First-principles data

TlCuPdZr in F-43m | SevenNet-0 (machine-learned potential) | formation energy: -0.28 eV per atom
Al3N2Sb in Immm | SCAN (remark: doubtful: it includes the strain energy of another functional's geometry) | formation energy: -0.34 eV per atom
Rh3Mn2As in P-3m1 | GGA-PBEsol | formation energy: -0.20 eV per atom
GaKTe2 in I-42d | TM | formation energy: -0.67 eV per atom
GaAg2Au2 in C2/c | HSE06 | formation energy: -0.09 eV per atom
TiSiO4 in Cmmm | SCAN | formation energy: -3.11 eV per atom
LaCu2NaSb2 in P-3m1 | PET-OMAD-S (machine-learned potential) | formation energy: -0.54 eV per atom
PdNi2Si4 in R-3m | mBEEF (remark: doubtful: it includes the strain energy of another functional's geometry) | formation energy: -0.39 eV per atom
Zr3Ba4Te10 in I4/mmm | vdW-DF2 (remark: doubtful: it includes the strain energy of another functional's geometry) | formation energy: -1.20 eV per atom
SnTl2SeTe in P21/m | GGA-PBEsol | formation energy: -0.28 eV per atom
Mg2CdO3 in P2/m | GGA-PBEsol | formation energy: -2.15 eV per atom
Ga2Sb2STe5, sheet | r²SCAN (remark: doubtful: it includes the strain energy of another functional's geometry) | formation energy: -0.17 eV per atom
Al2NiPt in Pm-3m | r²SCAN | formation energy: -0.85 eV per atom
Zn3Ir4Si in I4/mmm | GGA-PBEsol | formation energy: -0.35 eV per atom
C4H10N4S2 in P21/c | rVV10 | formation energy: -0.11 eV per atom
Mn4GaIn in Cmmm | r²SCAN (remark: doubtful: a missing or small moment may come from starting with too little spin, or none) | formation energy: 0.42 eV per atom
ZrMg2GeO6 in R3 | MACE-MPA-0 (machine-learned potential) | formation energy: -2.70 eV per atom
Ge4SeTe3 in Pm | rev-vdW-DF2 | formation energy: -0.13 eV per atom
Sn3In8 in C2/m | GGA-PBEsol (remark: doubtful: the k-mesh, or the interpolation on it, may be too coarse) | formation energy: -0.01 eV per atom
CrVB4 in Pmma | r²SCAN+rVV10 | formation energy: -0.57 eV per atom
W2TaGe in Ama2 | r²SCAN | formation energy: -0.02 eV per atom
Mg2SnCd2Se5 in I4mm | HSE06 (remark: doubtful: it includes the strain energy of another functional's geometry) | formation energy: -0.84 eV per atom
LiPdSr2As2 in Pmmn | r²SCAN (remark: doubtful: it includes the strain energy of another functional's geometry) | formation energy: -1.10 eV per atom
PbFe3Te2 in P63/mmc | HSE06 (remark: doubtful: it includes the strain energy of another functional's geometry) | formation energy: 0.13 eV per atom
FeAlO4 in I41md | HSE06 | formation energy: -1.73 eV per atom
C10H16N2O3S4 in C2/c | SCAN+rVV10 | formation energy: -0.22 eV per atom
ZnMn3C2 in P63/mmc, FM ordering | AM05 (remark: doubtful: it includes the strain energy of another functional's geometry) | formation energy: -0.05 eV per atom
GaCd2AgS4 in I-42m | GGA-PBEsol | formation energy: -0.58 eV per atom
Tl2PtF6 in P-3m1 | LDA | formation energy: -1.79 eV per atom
Ag3Au3Sn2 in R3m | r²SCAN | formation energy: -0.02 eV per atom
Hf3Ca4O10 in I4/mmm | AM05 (remark: doubtful: it includes the strain energy of another functional's geometry) | formation energy: -3.29 eV per atom
Al4OsLa in Pmma | r²SCAN | formation energy: -0.58 eV per atom